Computed values

Sc<sub>2</sub>MgNi<sub>3</sub> (space group P4/mmm, no. 123); r2SCAN; 3d-projected electron count per Sc site in the occupied bands: 2.0; occupied Sc 3d band centre relative to E<sub>F</sub>: -2.20 eV; 3d-projected electron count per Ni site in the occupied bands: 8.9; occupied Ni 3d band centre relative to E<sub>F</sub>: -1.95 eV
Ac<sub>2</sub>NiO<sub>4</sub> (space group I4/mmm, no. 139); r2SCAN+U shifted to the HSE06 gap; direct absorption edge (α = 1 μm⁻¹): 4.34 eV; theoretical absorption onset relative to the band gap: 1.33 eV; direct absorption edge (α = 10 μm⁻¹): 5.13 eV; 589 nm absorption coefficient due to k-conserving transitions: 0.00 per μm; η<sub>max</sub> of an ideal 0.5 μm thick solar cell (direct transitions only): 0.0 %